1. (111) surface of TiN with every site of the next N layer taken by NH, band of the N-H stretch of NH bonded to three Ti (7 modes per cell) at the reacting site before the step N-H* + MoO2Cl2 → N-MoO2Cl* + HCl, 0.9 nm² supercell: rev-vdW-DF2 (remark: an idealized termination) average length of the stretching bonds 1.025 angstrom
2. a single Ir adatom on Pt(111) under 1.5% of biaxial compression: transition-state theory on RPBE with r2SCAN+rVV10's prefactor (remark: not checked against measurements) hopping rate per path in the easiest direction at 25 °C 5.6e+07 s⁻¹, hopping rate per path in the easiest direction at 100 °C 4.7e+08 s⁻¹, hopping rate per path in the easiest direction at 250 °C 5.2e+09 s⁻¹, hopping rate per path in the easiest direction at 400 °C 2e+10 s⁻¹
3. HfS2 (P-3m1) with 11.1% of the Hf sites occupied by V (1.7×10²¹ cm⁻³), bulk layered compound, periodic impurities in the neutral charge state, lattice vectors from r2SCAN+rVV10 before doping, SOC off: r2SCAN on r2SCAN+rVV10 geometries (remark: not checked against measurements; one dopant per cell can't show mixed charge states) ratio of free-carrier concentration in the host bands to dopant concentration 0.00
4. a free-standing (112) film of 8 cation layers cut from tetragonal (P42/nmc) Hf0.5Zr0.5O2, indexed on a 3.6 × 3.6 × 5.2 Å cell, Hf and Zr in alternate planes, with 1 × (O replaced by 2 F) on each face per 37 Å² cell: HSE06 on r2SCAN+rVV10 geometries (remark: not checked against measurements; it may have no barrier to the lower form; rough, as the bare film leaves this phase; only metastable) ΔE per O → 2 F exchange vs. the bare slab (HF in, H2O out, negative if favorable) -2.728 eV